Computed values

LAK on r2SCAN geometries run on amorphous InGaZnO4 (cooled at 3 K/ps), Zn atom (bonded to 4 O; 3.41 Å from the defect) at interstitial H (charge -1; as a hydroxyl; nearest metals Ga at 2.4 Å, In at 2.6 Å, Ga at 2.7 Å, Ga at 2.9 Å and Zn at 3.1 Å) (remark: such values missed their lab check; a learned potential made the glass; metals trap two of the electrons, and in HSE06 such forms are almost never as stable as charge +1) finished: ⁶⁷Zn quadrupole coupling constant (C_Q) = -22.6 MHz
LAK on r2SCAN geometries run on amorphous In-Ga-Zn-O (In:Ga:Zn = 1:1:2), Zn atom (bonded to 4 O; 3.56 Å from the defect) at an O vacancy (charge +2; the missing O was bonded to 1 Ga and 2 Zn; nearest metals Zn at 2.4 Å, Zn at 2.5 Å, Ga at 3.0 Å, Zn at 3.6 Å and Zn at 3.6 Å) (remark: such values missed their lab check; a learned potential made the glass) finished: ⁶⁷Zn quadrupole coupling constant (C_Q) = 25.2 MHz